[r2SCAN meta-GGA] La3GaSi3 (Imm2): bulk modulus = 75 GPa
[r2SCAN+rVV10] CuZnGaSe3 (C2221): bulk modulus = 71 GPa